{"compound": "GaZr2Y", "system": "(110) slab, ca. 8 Å thick, in the ordered crystal's own setting, outermost Zr sites occupied by Hf", "method": "MS-PBEl", "WF [eV]": 3.10}
{"compound": "Pt4S3Se5", "system": "Bi_Pt (site 4 of 4) in a sheet, 25% Bi-doped", "method": "DFT-PBEsol", "remark": "doubtful", "WF [eV]": 5.08}
{"compound": "AlNiCa", "system": "(010) slab, ca. 8 Å thick, in the ordered crystal's own setting, outermost Ni sites occupied by Pd", "method": "DFT-HSE06", "WF [eV]": 3.01}
{"compound": "Sn4In2NiSc2", "space_group": "#65", "system": "(100) face, 4.2 Å thick film", "method": "DFT-r2SCAN", "WF [eV]": 4.28}
{"compound": "Al2HfSc4", "space_group": "#166", "system": "(0001) face, 21.8 Å thick film", "method": "DFT-r2SCAN", "WF [eV]": 2.90}
{"compound": "PdMnTe2", "space_group": "#160", "system": "nanosheet, layer count 2", "method": "DFT (LDA)", "remark": "doubtful", "WF [eV]": 5.00}
{"compound": "NiHfSi2", "space_group": "#129", "system": "(100) face, 14.6 Å thick film", "method": "DFT-r2SCAN", "WF [eV]": 4.46}
{"compound": "Ga2Ti2Mg", "space_group": "#127", "system": "(100) face, 3.5 Å thick film", "method": "r2SCAN-L", "WF [eV]": 4.00}
{"compound": "copper germanium telluride (Cu2GeTe3)", "space_group": "#44", "system": "(010) face, 18.8 Å thick film", "method": "GAM", "WF [eV]": 4.47}
{"compound": "ZnCu4La5", "space_group": "#123", "system": "(110) face, 10.2 Å thick film", "method": "DFT-HSE06", "WF [eV]": 2.83}
{"compound": "NbTa2AsP2", "space_group": "#38", "system": "(010) face, 19.9 Å thick film", "method": "DFT-r2SCAN", "WF [eV]": 4.29}
{"compound": "MoVTa4", "system": "(110) slab, ~9 Å thick, outermost V replaced by Nb", "method": "DFT-HSE06", "WF [eV]": 4.92}